Computed values

Q: What does r2SCAN+rVV10 give for Pt3TeSe3 (R3m) (elements: Se and Te)?
A: The lowest Se–Te antisite pair formation energy is -0.19 eV.